Calculations on an H atom (neighbours Zn at 1.69 Å (which has 3 O), Zn at 1.72 Å (3 O), In at 2.34 Å (2 O); nearest O at 2.57 and 2.81 Å) at an O vacancy holding one H (charge -1; as H on metal; the missing O was bonded to 2 In and 2 Zn; nearest metals Zn at 1.7 Å, Zn at 1.9 Å, In at 2.7 Å, In at 2.7 Å and Ga at 3.2 Å) in melt-quenched amorphous InGaZnO4 (quench rate 270 K/ps) with r²SCAN (remark: such values missed their lab check, which had only other elements; a learned potential made the glass; metals trap two of the electrons, and in HSE06 such forms are almost never as stable as charge +1; includes a lasting rearrangement of the glass) yield a quadrupolar coupling C_Q(²H) of 0.050 MHz and an asymmetry parameter η of the electric field gradient tensor of 0.60.